In4P3As [Amm2]; PBE; lattice constant a: 4.255 Å; lattice constant b: 8.508 Å; lattice constant c: 12.02 Å; density: 4.785 g/cm³; mean distance to the nearest neighbour: 2.592 Å; mean distance from In to its 4 nearest neighbours: 2.605 Å
trigonal Cs3P2Cl9 [P-3m1]; r2SCAN; lattice constant a: 7.405 Å; lattice constant c: 8.881 Å
orthorhombic boron nitride (BN) [Cmc2_1], Si_N defect, (11-20)-oriented, in-plane biaxial strain of +1%, 1 of 16 sites doped; PBEsol; lattice constant a: 2.609 Å; lattice constant b: 4.448 Å; lattice constant c: 4.247 Å; mean distance from the doped site to its 4 nearest neighbours: 1.839 Å; change in volume per atom: 2.818 %
orthorhombic ZrSrTe6 [Amm2]; PBE+D3(BJ); lattice constant a: 4.278 Å; lattice constant b: 4.292 Å; lattice constant c: 25.27 Å; density: 6.759 g/cm³; mean distance to the nearest neighbour: 3.061 Å; mean spacing of the layers: 12.64 Å
monoclinic Bi2In2Ni3 [C2/m]; PBEsol; lattice constant a: 12.56 Å; lattice constant b: 4.133 Å; lattice constant c: 5.378 Å; density: 10.30 g/cm³; mean distance to the nearest neighbour: 2.609 Å; β of the conventional cell: 107.9 °
rock-salt stannous telluride; PBE; lattice constant a: 6.412 Å; density: 6.205 g/cm³; mean distance to the nearest neighbour: 3.206 Å; shortest distance between two atoms: 3.206 Å [lab value: a = 6.298 Å (cubic), density 6.45 g/cm³ (cubic)]
L12 MnNi3 [Pm-3m], Al_Mn defect, site fraction 1/8; PBEsol; lattice constant a: 3.507 Å; mean distance from the doped site to its 12 nearest neighbours: 2.484 Å; change in volume per atom: 0.191 %
WMoS2Se2 [P3m1], Fe substituting for Mo, 1 in 4; PBE+D3(BJ); lattice constant a: 3.213 Å; lattice constant c: 12.39 Å; mean distance from the doped site to its 6 nearest neighbours: 2.388 Å; change in volume per atom: -0.469 %
trigonal Ga2InAs3 [P3m1]; PBE; lattice constant a: 4.172 Å; lattice constant c: 10.24 Å
TiNiSi [F-43m]; PBEsol; lattice constant a: 5.515 Å; density: 5.331 g/cm³; mean distance to the nearest neighbour: 2.388 Å; shortest distance between two atoms: 2.388 Å
orthorhombic ordered HgS0.25Te0.75 [Fmm2]; PBEsol; lattice constant a: 9.009 Å; lattice constant b: 9.011 Å; lattice constant c: 12.66 Å; density: 7.865 g/cm³; mean distance to the nearest neighbour: 2.668 Å; mean distance from S to its 4 nearest neighbours: 2.579 Å
orthorhombic SnPt3 [Cmmm], Bi_Sn defect, (110)-oriented, in-plane biaxial strain of -1.5%, 1 of 8 sites doped; PBEsol; lattice constant a: 5.581 Å; lattice constant b: 5.826 Å; lattice constant c: 3.946 Å; mean distance from the doped site to its 12 nearest neighbours: 2.874 Å; change in volume per atom: 0.950 %